{"formula": "the transition state of the gas-phase ligand exchange WH2Br3 + SiH4 → WH3Br2 + SiH3Br", "case": "doublet path", "xc": "ωB97X-D3(BJ)", "W···Br separation in the bond undergoing cleavage [angstrom]": 2.62, "W-Br Mayer bond order (breaking bond)": 0.53, "Si···H separation in the bond undergoing cleavage [angstrom]": 1.90, "Si-H Mayer bond order (breaking bond)": 0.24, "r(W–H) for the bond being formed [angstrom]": 1.73, "Mayer bond index for the forming W-H bond": 0.64}